First-principles data

[rev-vdW-DF2] Mo(110) surface reaction step Al(CH₃)₂(s) + MoO₂F₂(s) → Al(CH₃)₂F(s) + MoO₂F(s), with (s) denoting an adsorbed surface species (remark: this method puts whole depositions too far uphill; a pose with a barely broken bond is lower): surface reaction energy ΔE, each adsorbate in its own cell = -0.66 eV
[rev-vdW-DF2//r²SCAN+rVV10] clean C54-TiSi₂(001) surface, reaction SiMe3(NMe2) → SiMe3* + NMe2* (with further changes of bonds; SiMe3(NMe2) = (dimethylamino)trimethylsilane), slab cell with a surface area of 1.57 nm² (remark: not checked against measurements; other bonds change too; the slab has a lower form): energy change from isolated reactants to adsorbed products, surface annealed = -1.32 eV
[r²SCAN+rVV10//rev-vdW-DF2] dissociation step MoO₂(HCl)(NH₂)Cl(ad) → MoO₂(NH₂)Cl(ad) + HCl(ad) on β-Mo₂N(001) with mixed Mo/N termination (remark: this method puts whole depositions too far uphill): surface reaction energy ΔE, each adsorbate in its own cell = -0.12 eV
[optB88-vdW//r²SCAN+rVV10] Ru (0001), bare, reaction Ru(EtCp)2 → C14H17Ru* + H* (by C-H scission; Ru(EtCp)2 = bis(ethylcyclopentadienyl)ruthenium) at a full inhibitor layer of trimethylamine (bound by NMe3 → C3H8N* + ½ H2; 3.2 per nm²), slab cell with a surface area of 1.57 nm² (remark: not checked against measurements): ΔEr for forming the adsorbed products from the non-interacting reactants = -0.22 eV